First-principles data

Formula & Symmetry & System & Functional & Remark & Result \\
\hline
4H-SiC & P6$_3$mc, hexagonal & (Sc$_{\mathrm{Si}}$ + F$_{\mathrm{C}}$) complex, 4H, q = 0, point group C1 (approximately Cs) & HSE06 at r²SCAN's lattice & - & bond length F-Si (at the defect) 1.630 Å \\
fluorinated monoclinic HfO$_2$(-111) with a surface F density of 18.3 × 10¹⁴ cm⁻² & - & F atom (bonded to Si, and to Hf of the surface) of intact adsorbed SiF4, 0.76 nm⁻² coverage & r²SCAN+rVV10 & the surface is metastable, as it has a lower form & bond length F-Si 1.59 Å; bond length F-Hf (to the surface) 2.64 Å; height above the adsorbate-free surface's top heavy atom 0.4 Å \\
zinc-blende Si$_{0.5}$Ge$_{0.5}$ & - & (F$_{\mathrm{i}}$ + P$_{\mathrm{Ge}}$) complex, ordered alloy, q = 0, C3v & PBEsol at r²SCAN's lattice & - & bond length F-Si (at the defect, 64-site cell, one k-point) 1.806 Å; mean distance from P to 3 Si neighbours (for the defect's P, 64-site cell, one k-point) 2.347 Å \\
Si(100)-(2×1), with one OH and one H on each dimer, and every OH on the same side of the row & - & F atom (bonded to Si of the surface; one of 2 alike) of reacted SF4 (split into F2S (with no bond to the surface) and 2 × F (on Si)), coverage 0.85 per nm² & r²SCAN+rVV10 & the surface is metastable, as it has a lower form; other products may be lower & bond length F-Si (to the surface) 1.62 Å; height above the adsorbate-free surface's top heavy atom 0.2 Å \\